First-principles data

PBEsol gives the (010) surface of Ca3Ag2Ge4 (C2/m) (8.7 Å film) a vacuum work function of 3.60 eV.
r2SCAN+SOC predicts that the (11-20) surface of Zr2AlC (R-3m, #166) (4.9 Å film) has a vacuum work function of 3.46 eV.
r2SCAN gives the (1 1 0) surface of Hf2TaMoSi2 (Pmc21, #26) (9.7 Å film) a vacuum work function of 3.18 eV.
rev-vdW-DF2 predicts that the (0 0 1) surface of WMo2Si6 (Fmmm, #69) (13.6 Å film) has a vacuum work function of 4.56 eV.
SOGGA gives the (1 0 0) surface of Ba2AuSe (Pmmn, #59) (9.1 Å film) a vacuum work function of 2.42 eV.
HSE06 gives the (10-10) surface of CaAu2In (P63/mmc) (4.1 Å film) (remark: doubtful) a vacuum work function of 3.57 eV.
PBEsol predicts that the (10-10) surface of heterogenite-3R (HCoO2) (6.6 Å film) has a vacuum work function of 5.07 eV.
PBEsol gives the (1 1 0) surface of ordered ScSe0.8S0.2 (I4/m, #87) (12.0 Å film) a vacuum work function of 3.12 eV.
PBEsol gives the (1 1 0) surface of TiRuIrAl (F-43m, #216) (12.8 Å film) a vacuum work function of 4.61 eV.
PBEsol predicts that the (1 0 0) surface of YScTe (P4/nmm, #129) (10.5 Å film) has a vacuum work function of 3.33 eV.
PBEsol predicts that the (1 0 1) surface of V3Mo2Pd (P4/mmm, #123) (8.7 Å film) has a vacuum work function of 3.74 eV.
mBEEF gives the (11-20) surface of ordered HfAs0.5P0.5 (R3m, #160) (9.1 Å film) a vacuum work function of 4.11 eV.
HSE06 gives the (0001) surface of Mg4Rh2Ag3 (P-3m1, #164) (8.4 Å film) a vacuum work function of 4.08 eV.
LDA predicts that the (0 1 0) surface of Ga2V2O7 (C2/m, #12) (8.5 Å film) has a vacuum work function of 4.94 eV.
optPBE-vdW predicts that the (1 0 0) surface of CrB-type YGe (Cmcm, #63) (10.6 Å film) has a vacuum work function of 3.91 eV.
LDA gives a sheet of RhTeBr (P3m1) (4 layers) (remark: doubtful) a vacuum work function of 4.14 eV.